Crystal & Space group & Case & Functional & Remark & Result \\
\hline
potassium hexafluoroplatinate(V) & R$\bar{3}$, no. 148 & (11$\bar{2}$0) face, t$_{film}$ = 11.2 Å & r²SCAN & - & mean distance to the nearest neighbour 2.015 Å; distance between the film's outermost nuclei 10.42 Å; shortest distance between two atoms 1.897 Å \\
ZnTeMoO6 & P21212 & sheet, 1 layer & HSE06+D3 & - & mean distance to the nearest neighbour 1.832 Å; height between the outermost atoms 7.603 Å; lattice constant a 4.998 Å; lattice constant b 5.253 Å \\
Ta3Al2 & P4/mbm & (100) surface, 13.8 Å film & r²SCAN & - & mean distance to the nearest neighbour 2.600 Å; distance between the film's outermost nuclei 12.63 Å; shortest distance between two atoms 2.483 Å \\
KNa4I5 & I4/mmm & (100) surface, 9.3 Å film & r²SCAN & - & mean distance to the nearest neighbour 3.176 Å; distance between the film's outermost nuclei 7.765 Å; shortest distance between two atoms 3.088 Å \\
Sr$_2$TcO$_4$ & - & (001) slab, thickness ~13 Å, Ca replacing the outermost Sr atoms & PBEsol & - & mean distance to the nearest neighbour 2.126 Å; height between the outermost atoms 10.54 Å; distance from a replaced site to the nearest atom of the rest of the film 2.571 Å \\
Ta$_2$WTiC$_4$ & I$\bar{4}$m2, no. 119 & (100) face, t$_{film}$ = 6.6 Å & r²SCAN & - & mean distance to the nearest neighbour 2.121 Å; distance between the film's outermost nuclei 4.625 Å; shortest distance between two atoms 1.998 Å \\
ordered GaAs$_{0.5}$Sb$_{0.5}$ & Pmn2$_1$, no. 31 & (100) face, t$_{film}$ = 10.4 Å & HSE06 & - & mean distance to the nearest neighbour 2.500 Å; distance between the film's outermost nuclei 9.137 Å; shortest distance between two atoms 2.425 Å \\
Fr$_2$Tl$_3$I$_5$ & C2/m, no. 12 & (010) face, t$_{film}$ = 7.6 Å & HSE06 & - & mean distance to the nearest neighbour 3.436 Å; distance between the film's outermost nuclei 5.727 Å; shortest distance between two atoms 3.205 Å \\
Ti$_4$CuZn & - & (110) slab, thickness ~10 Å, Ni replacing the outermost Cu atoms & PBEsol & - & mean distance to the nearest neighbour 2.622 Å; height between the outermost atoms 8.143 Å; distance from a replaced site to the nearest atom of the rest of the film 2.451 Å \\
MgVO3 & Cmcm & (110) surface, 14.0 Å film & HSE06 & - & mean distance to the nearest neighbour 1.787 Å; distance between the film's outermost nuclei 12.64 Å; shortest distance between two atoms 1.631 Å \\
Ag$_4$Al & I4/m, no. 87 & (110) face, t$_{film}$ = 9.0 Å & r²SCAN & - & mean distance to the nearest neighbour 2.746 Å; distance between the film's outermost nuclei 7.809 Å; shortest distance between two atoms 2.699 Å \\
AA-stacked graphite (carbon) & - & 2D form, 4 layers thick & r²SCAN+rVV10 & - & mean distance to the nearest neighbour 1.419 Å; height between the outermost atoms 10.70 Å; mean spacing of the layers 3.568 Å \\
CsHg$_2$GaTe$_4$ & I222, no. 23 & (001) face, t$_{film}$ = 18.9 Å & HSE06 & - & mean distance to the nearest neighbour 2.810 Å; distance between the film's outermost nuclei 18.15 Å; shortest distance between two atoms 2.638 Å \\
Pb$_2$CdSTe$_2$ & P$\bar{3}$m1, no. 164 & (11$\bar{2}$0) face, t$_{film}$ = 8.7 Å & HSE06 & - & mean distance to the nearest neighbour 2.791 Å; distance between the film's outermost nuclei 7.851 Å; shortest distance between two atoms 2.698 Å \\
FrPbBi & Imm2, no. 44 & (010) face, t$_{film}$ = 10.8 Å & HSE06 & - & mean distance to the nearest neighbour 3.422 Å; distance between the film's outermost nuclei 10.60 Å; shortest distance between two atoms 3.016 Å \\
VPt$_5$Ni$_6$ & Immm, no. 71 & (001) face, t$_{film}$ = 5.6 Å & PBEsol & - & mean distance to the nearest neighbour 2.501 Å; distance between the film's outermost nuclei 3.743 Å; shortest distance between two atoms 2.456 Å \\
RbCrI$_3$ & C2/m, no. 12 & (100) face, t$_{film}$ = 13.6 Å & r²SCAN & doubtful: the cell's symmetry or starting geometry may have kept it from a lower structure & mean distance to the nearest neighbour 3.037 Å; distance between the film's outermost nuclei 11.11 Å; shortest distance between two atoms 2.769 Å \\
Ag$_4$Cu & - & (001) slab, t$_{film}$ ≈ 9 Å, surface ∥ parent {111}_cubic, outermost Ag → Li & PBEsol & - & mean distance to the nearest neighbour 2.567 Å; height between the outermost atoms 6.683 Å; distance from a replaced site to the nearest atom of the rest of the film 2.522 Å \\
LaMnRuP$_2$ & I$\bar{4}$m2, no. 119 & (100) face, t$_{film}$ = 8.0 Å & PBEsol & - & mean distance to the nearest neighbour 2.383 Å; distance between the film's outermost nuclei 6.419 Å; shortest distance between two atoms 2.212 Å \\
YHf$_5$N$_6$ & C2/m, no. 12 & (010) face, t$_{film}$ = 4.8 Å & r²SCAN & - & mean distance to the nearest neighbour 2.224 Å; distance between the film's outermost nuclei 3.152 Å; shortest distance between two atoms 2.203 Å \\
NbPt2 & - & (110) film, about 10 Å thick, with Hf for the outermost Nb & PBEsol & - & mean distance to the nearest neighbour 2.691 Å; height between the outermost atoms 7.178 Å; distance from a replaced site to the nearest atom of the rest of the film 2.742 Å \\
YGa3Al2 & P-3m1 & (11-20) surface, 9.0 Å film & r²SCAN & - & mean distance to the nearest neighbour 2.699 Å; distance between the film's outermost nuclei 6.981 Å; shortest distance between two atoms 2.557 Å \\
Na2CdSTe & P3m1 & (11-20) surface, 6.8 Å film & HSE06 & - & mean distance to the nearest neighbour 2.663 Å; distance between the film's outermost nuclei 4.985 Å; shortest distance between two atoms 2.441 Å \\
Nb4V2Mo3 & P-3m1 & (10-10) surface, 15.5 Å film & r²SCAN & - & mean distance to the nearest neighbour 2.627 Å; distance between the film's outermost nuclei 14.12 Å; shortest distance between two atoms 2.449 Å \\